Experiment gives Li2Ti2O5 (cubic) a density of 3.5 g/cm³. Li$_2$Ti$_2$O$_5$ [Ccc2, #37] was studied in HSE06, where its computed direct band gap equals 5.76 eV, its volumetric mass density equals 2.54 g/cm^3 and its energy relative to competing phases equals 49 meV atom⁻¹.
Within r²SCAN, LuGaO$_3$ [P6$_3$cm, #185] is found to have a computed direct band gap of 3.35 eV.
NaAsTeO$_6$ [P$\bar{3}$1c, #163] was studied in HSE06, where its computed direct band gap equals 4.96 eV.
Ca$_8$Fe$_5$Al$_3$O$_{20}$ [Pm, #6] was studied in r²SCAN+U, where its computed direct band gap equals 2.17 eV.